| Formula | Space group | System | Method | Result |
|---|---|---|---|---|
| monoclinic Br13Cs2P3Zn10 | Cm | temperature: 300 | r2SCAN+rVV10 | lattice thermal conductivity in its best direction at 300 K by the Boltzmann equation in r2SCAN 0.33 W/(m K); mean lattice thermal conductivity with one isotope of each element at 300 K by the Boltzmann equation in r2SCAN 0.31 W/(m K); share of the heat-carrying phonons' scattering that is by four-phonon collisions at 300 K by the Boltzmann equation in r2SCAN 26 %; free path beyond which half of the heat is carried at 300 K by the Boltzmann equation in r2SCAN 6.9 nm |
| orthorhombic BaBr2 (barium bromide) | Amm2 | temperature: 300 | r2SCAN+rVV10 | lattice thermal conductivity in its best direction at 300 K by the Boltzmann equation in r2SCAN 0.53 W/(m K); mean lattice thermal conductivity with one isotope of each element at 300 K by the Boltzmann equation in r2SCAN 0.50 W/(m K); share of the heat-carrying phonons' scattering that is by four-phonon collisions at 300 K by the Boltzmann equation in r2SCAN 14 %; free path beyond which half of the heat is carried at 300 K by the Boltzmann equation in r2SCAN 5.6 nm |
| orthorhombic In2PbS4 | Pnma | temperature: 300 | r2SCAN+rVV10 | lattice thermal conductivity in its best direction at 300 K by the Boltzmann equation in r2SCAN 1.04 W/(m K); mean lattice thermal conductivity with one isotope of each element at 300 K by the Boltzmann equation in r2SCAN 0.74 W/(m K); share of the heat-carrying phonons' scattering that is by four-phonon collisions at 300 K by the Boltzmann equation in r2SCAN 18 %; free path beyond which half of the heat is carried at 300 K by the Boltzmann equation in r2SCAN 2.7 nm |
| tetragonal Ba2BrInO3 | P4/nmm | temperature: 300 | r2SCAN meta-GGA | lattice thermal conductivity in its best direction at 300 K by the Boltzmann equation in r2SCAN 2.44 W/(m K); lattice thermal conductivity in r2SCAN at 300 K in the worst direction 0.76 W/(m K); ratio of the lattice thermal conductivity in r2SCAN at 300 K in the best direction to that in the worst 3.2; mean lattice thermal conductivity with one isotope of each element at 300 K by the Boltzmann equation in r2SCAN 1.89 W/(m K); mean width of the phonons, as a share of their frequency, in r2SCAN at 300 K 5.8 %; share of the heat-carrying phonons' scattering that is by four-phonon collisions at 300 K by the Boltzmann equation in r2SCAN 21 % |
| orthorhombic BiO4Sc | Cmmm | temperature: 300 | r2SCAN meta-GGA | lattice thermal conductivity in its best direction at 300 K by the Boltzmann equation in r2SCAN 32.25 W/(m K); mean lattice thermal conductivity with one isotope of each element at 300 K by the Boltzmann equation in r2SCAN 22.86 W/(m K); share of the heat-carrying phonons' scattering that is by four-phonon collisions at 300 K by the Boltzmann equation in r2SCAN 4 %; free path beyond which half of the heat is carried at 300 K by the Boltzmann equation in r2SCAN 55.5 nm |
| Be3Pt2Se5 | I-4m2 | temperature: 300 | r2SCAN meta-GGA | lattice thermal conductivity in its best direction at 300 K by the Boltzmann equation in r2SCAN 37.50 W/(m K); lattice thermal conductivity in r2SCAN at 300 K in the worst direction 10.65 W/(m K); ratio of the lattice thermal conductivity in r2SCAN at 300 K in the best direction to that in the worst 3.5; mean lattice thermal conductivity with one isotope of each element at 300 K by the Boltzmann equation in r2SCAN 32.78 W/(m K); mean width of the phonons, as a share of their frequency, in r2SCAN at 300 K 0.3 %; share of the lattice thermal conductivity that is tunnelling between modes at 300 K by the Boltzmann equation in r2SCAN 0.0 % |
| monoclinic O3PoRb2 | P21/c | temperature: 300 | r2SCAN meta-GGA | lattice thermal conductivity in its best direction at 300 K by the Boltzmann equation in r2SCAN 1.06 W/(m K); mean lattice thermal conductivity with one isotope of each element at 300 K by the Boltzmann equation in r2SCAN 0.94 W/(m K); share of the heat-carrying phonons' scattering that is by four-phonon collisions at 300 K by the Boltzmann equation in r2SCAN 13 %; free path beyond which half of the heat is carried at 300 K by the Boltzmann equation in r2SCAN 14.3 nm; lattice thermal conductivity along a at 300 K by the Boltzmann equation in r2SCAN 0.82 W/(m K); lattice thermal conductivity along b at 300 K by the Boltzmann equation in r2SCAN 1.00 W/(m K) |
| Ba2RhPaO6 | Fm-3m | temperature: 300 | r2SCAN meta-GGA | lattice thermal conductivity in its best direction at 300 K by the Boltzmann equation in r2SCAN 6.69 W/(m K); lattice thermal conductivity in its worst direction at 300 K by the Boltzmann equation in r2SCAN 6.69 W/(m K); ratio of the best direction's lattice thermal conductivity to the worst's at 300 K by the Boltzmann equation in r2SCAN 1.00; mean lattice thermal conductivity with one isotope of each element at 300 K by the Boltzmann equation in r2SCAN 6.70 W/(m K); mean width of the phonons, as a share of their frequency, in r2SCAN at 300 K 1.8 %; free path beyond which half of the heat is carried at 300 K by the Boltzmann equation in r2SCAN 9.9 nm |
| PbCl2-type calcium fluoride | - | temperature: 300 | r2SCAN+rVV10 | lattice thermal conductivity in its best direction at 300 K by the Boltzmann equation in r2SCAN 3.29 W/(m K); lattice thermal conductivity in its worst direction at 300 K by the Boltzmann equation in r2SCAN 3.08 W/(m K); ratio of the best direction's lattice thermal conductivity to the worst's at 300 K by the Boltzmann equation in r2SCAN 1.07; mean lattice thermal conductivity with one isotope of each element at 300 K by the Boltzmann equation in r2SCAN 3.20 W/(m K); mean width of the phonons, as a share of their frequency, in r2SCAN with dispersion forces at 300 K 3.8 %; share of the lattice thermal conductivity that is tunnelling between modes in r2SCAN with dispersion forces at 300 K 20 % |
| M'-yttrium tantalate | P2/c | temperature: 300 | r2SCAN meta-GGA | lattice thermal conductivity in its best direction at 300 K by the Boltzmann equation in r2SCAN 7.71 W/(m K); mean lattice thermal conductivity with one isotope of each element at 300 K by the Boltzmann equation in r2SCAN 6.42 W/(m K); share of the heat-carrying phonons' scattering that is by four-phonon collisions at 300 K by the Boltzmann equation in r2SCAN 4 %; free path beyond which half of the heat is carried at 300 K by the Boltzmann equation in r2SCAN 21.8 nm; lattice thermal conductivity along a at 300 K by the Boltzmann equation in r2SCAN 7.03 W/(m K); lattice thermal conductivity along b at 300 K by the Boltzmann equation in r2SCAN 4.56 W/(m K) |
| monoclinic Li4O3 | C2/m | temperature: 300 | r2SCAN meta-GGA | lattice thermal conductivity in its best direction at 300 K by the Boltzmann equation in r2SCAN 8.55 W/(m K); mean lattice thermal conductivity with one isotope of each element at 300 K by the Boltzmann equation in r2SCAN 6.91 W/(m K); share of the heat-carrying phonons' scattering that is by four-phonon collisions at 300 K by the Boltzmann equation in r2SCAN 12 %; free path beyond which half of the heat is carried at 300 K by the Boltzmann equation in r2SCAN 10.4 nm |
| LuAP perovskite | - | temperature: 300 | r2SCAN meta-GGA | lattice thermal conductivity in its best direction at 300 K by the Boltzmann equation in r2SCAN 11.83 W/(m K); mean lattice thermal conductivity with one isotope of each element at 300 K by the Boltzmann equation in r2SCAN 11.23 W/(m K); share of the heat-carrying phonons' scattering that is by four-phonon collisions at 300 K by the Boltzmann equation in r2SCAN 5 %; free path beyond which half of the heat is carried at 300 K by the Boltzmann equation in r2SCAN 93.0 nm |
| orthorhombic AlNaSSe | Pna21 | temperature: 300 | r2SCAN meta-GGA | lattice thermal conductivity in its best direction at 300 K by the Boltzmann equation in r2SCAN 1.60 W/(m K); mean lattice thermal conductivity with one isotope of each element at 300 K by the Boltzmann equation in r2SCAN 1.23 W/(m K); share of the heat-carrying phonons' scattering that is by four-phonon collisions at 300 K by the Boltzmann equation in r2SCAN 28 %; free path beyond which half of the heat is carried at 300 K by the Boltzmann equation in r2SCAN 19.3 nm |
| triclinic ClI3OSr3 | P-1 | temperature: 300 | r2SCAN+rVV10 | lattice thermal conductivity in its best direction at 300 K by the Boltzmann equation in r2SCAN 0.60 W/(m K); mean lattice thermal conductivity with one isotope of each element at 300 K by the Boltzmann equation in r2SCAN 0.51 W/(m K); share of the heat-carrying phonons' scattering that is by four-phonon collisions at 300 K by the Boltzmann equation in r2SCAN 17 %; free path beyond which half of the heat is carried at 300 K by the Boltzmann equation in r2SCAN 5.2 nm |
| BiRhTe | P213 | temperature: 300, grain: 50 | r2SCAN meta-GGA | lattice thermal conductivity in its best direction at 300 K by the Boltzmann equation in r2SCAN 9.68 W/(m K); lattice thermal conductivity in its worst direction at 300 K by the Boltzmann equation in r2SCAN 9.68 W/(m K); ratio of the best direction's lattice thermal conductivity to the worst's at 300 K by the Boltzmann equation in r2SCAN 1.00; mean lattice thermal conductivity with one isotope of each element at 300 K by the Boltzmann equation in r2SCAN 9.81 W/(m K); mean width of the phonons, as a share of their frequency, at 300 K by the Boltzmann equation in r2SCAN 0.4 %; free path beyond which half of the heat is carried at 300 K by the Boltzmann equation in r2SCAN 121.6 nm |
| Pb2LuSbO6 | C2/c | temperature: 300 | r2SCAN meta-GGA | lattice thermal conductivity in its best direction at 300 K by the Boltzmann equation in r2SCAN 1.41 W/(m K); lattice thermal conductivity in its worst direction at 300 K by the Boltzmann equation in r2SCAN 1.19 W/(m K); ratio of the best direction's lattice thermal conductivity to the worst's at 300 K by the Boltzmann equation in r2SCAN 1.18; mean lattice thermal conductivity with one isotope of each element at 300 K by the Boltzmann equation in r2SCAN 1.31 W/(m K); mean width of the phonons, as a share of their frequency, in r2SCAN at 300 K 5.7 %; share of the lattice thermal conductivity that is tunnelling between modes in r2SCAN at 300 K 35 % |
| Na3InO2F2 | R-3m | temperature: 300 | r2SCAN meta-GGA | lattice thermal conductivity in its best direction at 300 K by the Boltzmann equation in r2SCAN 10.91 W/(m K); lattice thermal conductivity in r2SCAN at 300 K in the worst direction 3.26 W/(m K); ratio of the lattice thermal conductivity in r2SCAN at 300 K in the best direction to that in the worst 3.3; mean lattice thermal conductivity with one isotope of each element at 300 K by the Boltzmann equation in r2SCAN 8.36 W/(m K); mean width of the phonons, as a share of their frequency, at 300 K by the Boltzmann equation in r2SCAN 2.3 %; free path beyond which half of the heat is carried at 300 K by the Boltzmann equation in r2SCAN 13.7 nm |
| monoclinic B2BeO5Zn | P21/c | temperature: 300 | r2SCAN meta-GGA | lattice thermal conductivity in its best direction at 300 K by the Boltzmann equation in r2SCAN 9.73 W/(m K); mean lattice thermal conductivity with one isotope of each element at 300 K by the Boltzmann equation in r2SCAN 8.18 W/(m K); share of the heat-carrying phonons' scattering that is by four-phonon collisions at 300 K by the Boltzmann equation in r2SCAN 9 %; free path beyond which half of the heat is carried at 300 K by the Boltzmann equation in r2SCAN 39.3 nm |
| ThNCl | P4/nmm | temperature: 300 | r2SCAN meta-GGA | lattice thermal conductivity in its best direction at 300 K by the Boltzmann equation in r2SCAN 11.06 W/(m K); lattice thermal conductivity in r2SCAN at 300 K in the worst direction 1.82 W/(m K); ratio of the lattice thermal conductivity in r2SCAN at 300 K in the best direction to that in the worst 6.1; mean lattice thermal conductivity with one isotope of each element at 300 K by the Boltzmann equation in r2SCAN 8.05 W/(m K); mean width of the phonons, as a share of their frequency, in r2SCAN at 300 K 1.7 %; share of the lattice thermal conductivity that is tunnelling between modes at 300 K by the Boltzmann equation in r2SCAN 2 % |
| trigonal Ga2O6U | P-31m | temperature: 300 | r2SCAN meta-GGA | lattice thermal conductivity in its best direction at 300 K by the Boltzmann equation in r2SCAN 14.29 W/(m K); lattice thermal conductivity in its worst direction at 300 K by the Boltzmann equation in r2SCAN 12.76 W/(m K); ratio of the best direction's lattice thermal conductivity to the worst's at 300 K by the Boltzmann equation in r2SCAN 1.12; mean lattice thermal conductivity with one isotope of each element at 300 K by the Boltzmann equation in r2SCAN 13.30 W/(m K); mean width of the phonons, as a share of their frequency, at 300 K by the Boltzmann equation in r2SCAN 2.0 %; share of the lattice thermal conductivity that is tunnelling between modes at 300 K by the Boltzmann equation in r2SCAN 4 % |
| La2O2BrCl | P4mm | - | r2SCAN meta-GGA | lattice thermal conductivity in its best direction at 300 K by the Boltzmann equation in r2SCAN 5.45 W/(m K); free path beyond which half of the heat is carried at 300 K by the Boltzmann equation in r2SCAN 14.3 nm; mean lattice thermal conductivity with one isotope of each element at 300 K by the Boltzmann equation in r2SCAN 4.06 W/(m K); share of the heat-carrying phonons' scattering that is by four-phonon collisions at 300 K by the Boltzmann equation in r2SCAN 8 % |
| antifluorite lithium selenide | Fm-3m | temperature: 300, grain: 50 | r2SCAN+rVV10 | lattice thermal conductivity in its best direction at 300 K by the Boltzmann equation in r2SCAN 12.31 W/(m K); mean lattice thermal conductivity with one isotope of each element at 300 K by the Boltzmann equation in r2SCAN 13.43 W/(m K); share of the heat-carrying phonons' scattering that is by four-phonon collisions at 300 K by the Boltzmann equation in r2SCAN 9 %; free path beyond which half of the heat is carried at 300 K by the Boltzmann equation in r2SCAN 38.7 nm; share of the lattice thermal conductivity in r2SCAN with dispersion forces at 300 K that is left in grains of 50 nm 53 % |
| hexagonal GaO3Rh | P63/mmc | temperature: 300, grain: 20 | r2SCAN meta-GGA | lattice thermal conductivity in its best direction at 300 K by the Boltzmann equation in r2SCAN 81.45 W/(m K); lattice thermal conductivity in its worst direction at 300 K by the Boltzmann equation in r2SCAN 32.43 W/(m K); ratio of the best direction's lattice thermal conductivity to the worst's at 300 K by the Boltzmann equation in r2SCAN 2.51; mean lattice thermal conductivity with one isotope of each element at 300 K by the Boltzmann equation in r2SCAN 66.66 W/(m K); mean width of the phonons, as a share of their frequency, at 300 K by the Boltzmann equation in r2SCAN 0.5 %; share of the lattice thermal conductivity that is tunnelling between modes at 300 K by the Boltzmann equation in r2SCAN 0.0 % |
| BaSm2PdO5 | P4/mbm | temperature: 300 | r2SCAN meta-GGA | lattice thermal conductivity in its best direction at 300 K by the Boltzmann equation in r2SCAN 3.63 W/(m K); mean lattice thermal conductivity with one isotope of each element at 300 K by the Boltzmann equation in r2SCAN 3.27 W/(m K); share of the heat-carrying phonons' scattering that is by four-phonon collisions at 300 K by the Boltzmann equation in r2SCAN 10 %; free path beyond which half of the heat is carried at 300 K by the Boltzmann equation in r2SCAN 11.5 nm |